Calculations on the reaction [C6H4N3]* + Ru(tmm)(CO)3 → [C6H4N3]Ru(tmm)(CO)2* + CO (Ru(tmm)(CO)3 = tricarbonyl(trimethylenemethane)ruthenium) at a full inhibitor layer of benzotriazole (bound by benzotriazole → C6H4N3* + ½ H2; 5.0 per nm²) on bare TiN(100) (1.78 nm² cell) with r²SCAN+rVV10 (remark: not checked against measurements; from a constrained structure, not a true saddle; other bonds change too) yield a TS energy relative to separated reactants of 5.73 eV and an E_TS − E_IS, with the adsorbed state as initial state (IS) of 6.12 eV.
Calculations on the reaction RuO4 → RuO4* (between the inhibitors) at a full inhibitor layer of benzotriazole (bound by benzotriazole → C6H4N3* + ½ H2; 4.7 per nm²) on bare Cu(111) (1.48 nm² cell) with optB88-vdW//r²SCAN+rVV10 (remark: not checked against measurements; the inhibitors move aside, over an unknown barrier; the top may be a constrained point on the way into the layer) yield a TS energy relative to separated reactants of 0.83 eV.
Calculations on the reaction O-H* + Ru(EtCp)2 → O-Ru(EtCp)* + EtCpH (Ru(EtCp)2 = bis(ethylcyclopentadienyl)ruthenium) at a full inhibitor layer of HCOOH (bound by HCOOH + OH* → CHO2* + H2O; 1.4 per nm²), less one molecule per cell, on SiOCH model surface of methylated a-SiO2 (2.8 Si-CH3/nm², 1.4 OH/nm²) (in-plane cell area 1.45 nm²) with rev-vdW-DF2//r²SCAN+rVV10 (remark: not checked against measurements; one patch of a glass that a learned potential made; the slab may have a lower form) yield a TS energy relative to separated reactants of 1.84 eV, an E_TS − E_IS, with the adsorbed state as initial state (IS) of 2.43 eV, an increase in TS energy caused by the inhibitor, relative to the uninhibited surface, each at its best site of 0.64 eV, a reaction energy from the separated reactants to the adsorbed products of 1.07 eV and a net reaction energy with reactants and products at infinite separation of 2.47 eV.
With ωB97M-V//r²SCAN+rVV10, we obtain for the reaction [C5H13O2Si]* + Hf(NEtMe)4 → NEtMe* + [C5H13O2Si]Hf(NEtMe)3* (Hf(NEtMe)4 = tetrakis(ethylmethylamido)hafnium) at a full inhibitor layer of trimethoxy(propyl)silane (bound by Si(nPr)(OMe)3 + H* → SiC5H13O2* + CH4O; 2.5 per nm²) on amorphous HfO2 surface with an OH density of 6.7 nm⁻² (in-plane cell area 1.19 nm²) (remark: not checked against measurements; from a constrained structure, not a true saddle; one patch of a glass that a learned potential made) a TS energy relative to separated reactants of 1.47 eV and an E_TS − E_IS, with the adsorbed state as initial state (IS) of 2.31 eV.